DFT results

1. Ca2SiB2O7 in P-421m: r2SCAN, from the elastic constants longitudinal sound speed of a polycrystal 9.21 km/s, shear sound speed of a polycrystal 5.33 km/s, Debye temperature from the elastic constants 813 K
2. distorted inverse spinel lithium copper vanadate: r2SCAN, from the elastic constants longitudinal sound speed of a polycrystal 6.31 km/s, shear sound speed of a polycrystal 3.47 km/s, Debye temperature from the elastic constants 520 K
3. WCdN2 in P63mc: r2SCAN+rVV10, from the elastic constants longitudinal sound speed of a polycrystal 5.48 km/s, shear sound speed of a polycrystal 2.91 km/s, Debye temperature from the elastic constants 409 K
4. AgCu3 in P4/nmm: r2SCAN, from the elastic constants longitudinal sound speed of a polycrystal 4.40 km/s, shear sound speed of a polycrystal 1.88 km/s, Debye temperature from the elastic constants 277 K
5. Mo8TiSc7Ba16O48 in Fmm2: r2SCAN+U, from the elastic constants longitudinal sound speed of a polycrystal 6.72 km/s, shear sound speed of a polycrystal 3.88 km/s, Debye temperature from the elastic constants 536 K
6. stannite-type SnHgCu2Se4: r2SCAN+rVV10, from the elastic constants longitudinal sound speed of a polycrystal 3.74 km/s, shear sound speed of a polycrystal 1.79 km/s, Debye temperature from the elastic constants 204 K
7. Ta4Ba5O15 in P-3m1: r2SCAN, from the elastic constants longitudinal sound speed of a polycrystal 5.23 km/s, shear sound speed of a polycrystal 2.91 km/s, Debye temperature from the elastic constants 393 K
8. inverse spinel MgGa2O4 in Imma: r2SCAN, from the elastic constants longitudinal sound speed of a polycrystal 7.87 km/s, shear sound speed of a polycrystal 4.35 km/s, Debye temperature from the elastic constants 663 K
9. ScKO2 in R-3m: r2SCAN+rVV10, from the elastic constants longitudinal sound speed of a polycrystal 7.64 km/s, shear sound speed of a polycrystal 4.49 km/s, Debye temperature from the elastic constants 617 K
10. LuKGe2O6 in C2/c: r2SCAN+rVV10, from the elastic constants longitudinal sound speed of a polycrystal 5.36 km/s, shear sound speed of a polycrystal 2.97 km/s, Debye temperature from the elastic constants 407 K
11. Sn8Fe7CdCu16Se32 in I-42m: r2SCAN, from the elastic constants longitudinal sound speed of a polycrystal 4.14 km/s, shear sound speed of a polycrystal 2.08 km/s, Debye temperature from the elastic constants 241 K